Calculated properties

Compound, Case, Method, Remark, Result
RhH(CO)3* → Rh(CO)3* + H* on Rh(111), -, harmonic transition-state theory on RPBE//rev-vdW-DF2, -, "log10(k_f/s⁻¹) at 200 °C 9.8; log10(k_f/s⁻¹) at 300 °C 10.4; log10(k_f/s⁻¹) at 400 °C 10.7; log10 of the reverse rate coefficient in s⁻¹ per surface site at 300 °C, for unit coverages of the reacting species 9.6"
MoO2Cl2* dissociation to MoO2Cl* + Cl* on O/Mo(110) with 6.2 O atoms/nm², periodic surface cell of 1.12 square nanometres, harmonic transition-state theory on RPBE//rev-vdW-DF2, "the layer rearranges into a higher form than its reference, and a lower one may exist; an adsorbed state may be short-lived; it may split as it lands; no saddle, and the path may rise further; may be too fast, as any rise to the separated fragments isn't counted", log10(k_f/s⁻¹) at 200 °C 13.0; log10(k_f/s⁻¹) at 300 °C 13.1; log10(k_f/s⁻¹) at 400 °C 13.1
CH3Br(ads) → CH3(ads) + Br(ads) on Si-terminated tetragonal MoSi2(112), -, harmonic transition-state theory on rev-vdW-DF2, this method missed its lab check on barriers, "log10(k_f/s⁻¹) at 200 °C 6.7; log10(k_f/s⁻¹) at 300 °C 7.6; log10(k_f/s⁻¹) at 400 °C 8.3; log10 of the reverse rate coefficient in s⁻¹ per surface site at 300 °C, for unit coverages of the reacting species -11.5; log10 of the probability of reaction per surface impingement from the gas at 300 °C -3.6"
surface reaction Si(CH3)3(OC(CH3)(CHC(CH3)(O)))(ads) → acac(ads) + Si(CH3)3(ads) on Ir(111), acac: acetylacetonate, harmonic transition-state theory on RPBE//rev-vdW-DF2, "the reactant is unbound in this method, so this means little", log10(k_f/s⁻¹) at 200 °C -1.8; log10(k_f/s⁻¹) at 300 °C 0.8; log10(k_f/s⁻¹) at 400 °C 2.6
reaction Ru(cymene)* → Ru(cyclo[C(CH(CH3)2)CHCHC(CH2)CHCH])* + H* on Ru(0001), cymene: p-cymene, harmonic transition-state theory on RPBE//rev-vdW-DF2, -, "log10(k_f/s⁻¹) at 200 °C 3.1; log10(k_f/s⁻¹) at 300 °C 4.8; log10(k_f/s⁻¹) at 400 °C 6.0; log10 of the reverse rate coefficient in s⁻¹ per surface site at 300 °C, for unit coverages of the reacting species 9.2"
reaction Ta(CO)* → Ta* + CO* on Al-terminated Al3Ta(110), -, harmonic transition-state theory on RPBE//rev-vdW-DF2, -, "log10(k_f/s⁻¹) at 200 °C -1.3; log10(k_f/s⁻¹) at 300 °C 1.4; log10(k_f/s⁻¹) at 400 °C 3.3; log10 of the reverse rate coefficient in s⁻¹ per surface site at 300 °C, for unit coverages of the reacting species 10.9"
"I loss from SiIN(CH3)2* to give SiN(CH3)2* and I* on Si-terminated C49-TiSi2(021) (a axis shortest, b axis longest)", -, harmonic transition-state theory on optB88-vdW//rev-vdW-DF2, the same calculation in rev-vdW-DF2 missed its lab check on barriers, "log10(k_f/s⁻¹) at 200 °C 11.2; log10(k_f/s⁻¹) at 300 °C 11.7; log10(k_f/s⁻¹) at 400 °C 12.1; log10 of the reverse rate coefficient in s⁻¹ per surface site at 300 °C, for unit coverages of the reacting species 5.2"
AlBrI3(ads) → AlBrI2(ads) + I(ads) on Al3Sc(111) with mixed Al/Sc termination, -, harmonic transition-state theory on optB88-vdW//rev-vdW-DF2, the same calculation in rev-vdW-DF2 missed its lab check on barriers, "log10(k_f/s⁻¹) at 200 °C 9.8; log10(k_f/s⁻¹) at 300 °C 10.3; log10(k_f/s⁻¹) at 400 °C 10.6; log10 of the reverse rate coefficient in s⁻¹ per surface site at 300 °C, for unit coverages of the reacting species 2.6"